DFT results

compound  symmetry  case  functional  remark  transition level above the valence band top at a hydrostatic volume change of -1.5% (+1/-1) [eV]  transition level above the valence band top at a hydrostatic volume change of +1.5% (+1/-1) [eV]  transition level above the valence band top at -2% biaxial strain in the (001) plane (+1/-1) [eV]  transition level above the valence band top at +2% biaxial strain in the (001) plane (+1/-1) [eV]  transition level above the valence band top at -1% strain under uniaxial stress along [100] (+1/-1) [eV]  transition level above the valence band top at +1% strain under uniaxial stress along [100] (+1/-1) [eV]
4H-SiC  P63mc  interstitial Co, in its lowest form at each charge  HSE  not checked against measurements  2.007  2.012  1.867  1.958  1.930  1.982